First-principles data

r2SCAN gives La on the Sr site in hexagonal Al₂Ag₃Sr (space group P6/mmm, No. 191) (25% La-doped) a density of states within about 0.4 eV of the Fermi level of 0.474 states/eV per atom.
r2SCAN predicts that Ni on the Ru site in cubic RuMn₄Ta (space group F4̄3m, No. 216) (on 1 of 4 sublattice sites) (remark: doubtful: the average over energy may be far from the value at the Fermi level itself, and can even change the other way) has a density of states within about 0.4 eV of the Fermi level of 1.144 states/eV per atom.
PBEsol gives La substituting for U in UNi2 (space group P63/mmc) (1 in 12) (remark: doubtful) a density of states within about 0.4 eV of the Fermi level of 1.747 states/eV per atom, a net spin moment of the cell of 13.45 μB and a largest spin moment on one atom of 1.112 μB.
PBEsol gives hexagonal Rh₆SmGe₄ (space group P6̄m2, No. 187) a density of states within about 0.4 eV of the Fermi level of 1.036 states/eV per atom and a spin polarisation near the Fermi level of 60.08 %.